{"formula": "otherwise H-covered Si(110)", "case": "band of the Si-H stretch of SiH bonded to Ge and two Si (one mode per cell) at the reacting site after the step Cl* + H* → HCl(g) (at two bonded surface atoms (Ge-Cl and Ge-H)), 1.3 nm² cell", "xc": "r2SCAN+rVV10", "remark": "not checked against measurements; this method's intensities are noisy on Si and Ge, and weak ones by twofold or more; the product may have lower forms", "infrared intensity I⊥ (per cell, field perpendicular to the surface plane) [km/mol]": 4.8}
{"formula": "gas-phase reaction PH2(OiPr) → PH2(OH) + propene", "xc": "transition-state theory on r2SCAN-D4//PBE0-D3(BJ)", "remark": "not checked against measurements", "log10(k∞/s⁻¹) at 200 °C": -9.8, "log10(k∞/s⁻¹) at 300 °C": -5.6, "log10(k∞/s⁻¹) at 400 °C": -2.7}
{"formula": "vacancy of Sb in free-standing monolayer antimonene (buckled honeycomb)", "xc": "dielectric-dependent range-separated hybrid r2SCAN", "equilibrium charge state at midgap [e]": 0.00, "highest accessible stable charge state q [e]": 1, "most negative stable charge state [e]": -1}
{"formula": "dissociation of C2F3I into CFICF and F in the gas phase", "case": "parent molecule: trifluoroiodoethylene", "xc": "B2GP-PLYP-D3(BJ)//ωB97X-D3(BJ)", "remark": "not checked against measurements", "BDE at 0 K [eV]": 5.32}
{"formula": "gaseous ScH(OMe)2⁻", "case": "doublet, anion of: hydridodimethoxoscandium", "xc": "ωB97X-D3(BJ)", "r(Sc-H) (center to ligand) [Å]": 1.914, "r(Sc-O) (center to ligand) [Å]": 1.912, "∠H–Sc–O [°]": 111, "θ(O–Sc–O) [°]": 116}
{"formula": "non-crystalline Ga-Zn oxide of metal composition Ga:Zn = 5:1", "case": "O atom (bonded to 2 Ga and 1 Zn; 2.90 Å from the defect) at an O vacancy (charge +2; the missing O was bonded to 3 Ga; nearest metals Ga at 2.3 Å, Ga at 2.3 Å, Ga at 2.6 Å, Ga at 2.8 Å and Ga at 3.5 Å)", "xc": "LAK on r2SCAN geometries", "remark": "such values missed their lab check; a learned potential made the glass", "¹⁷O quadrupolar coupling constant C_Q [MHz]": -3.42}
{"formula": "palladium silicide", "sg": "P-62m", "case": "free-standing 0.45 nm diameter [0001] nanowire, 4-atom Pd2Si2 repeat unit", "xc": "r²SCAN", "remark": "partly reconstructed from the ideal cut; another spin state competes", "smeared DOS at EF (Fermi level inside the gap) [states/(eV atom)]": 0.0009}
{"formula": "extra Bi atom in OSG (SiCOH) in which one quarter of the bridges are CH2", "case": "q = +1, midgap Fermi level, mean over the most stable site in each supercell", "xc": "r²SCAN", "remark": "not checked against measurements; the glass is a bond-switching model", "solution energy referenced to bulk Bi [eV]": 3.07, "E_sol (ref. free Bi atom) [eV]": 0.79}